First-principles data

w-boron nitride, +3% [0001] uniaxial strain / GW (G0W0@PBE) / calculated E$_g$ 6.66 eV; vs measured: unstrained BN (hexagonal, P63/mmc): band gap 5.8 eV (direct)
rhombohedral CuZnFe$_4$O$_8$ [R3m, No. 160] / PBE+U / largest atomic spin magnetic moment 4.270 μ_B
Cd5S2Se2Te [I-4m2] / DFT-PBEsol / volume per atom 28.0 Å3/atom
trigonal In$_2$AlPSb$_2$ [P3m1, No. 156], external pressure of 2 GPa / B3PW91 / calculated E$_g$ 0.28 eV